First-principles data

## molybdenum (Im-3m, No. 229), interstitial He (He_i) diffusion, highest saddle point along the three-dimensional migration path, He with 3 Mo in its first coordination shell
r2SCAN meta-GGA results
shortest He-Mo distance: 1.84 Å
distance of He from the nearest ideal Mo site: 1.61 Å
length of He's hop: 1.12 Å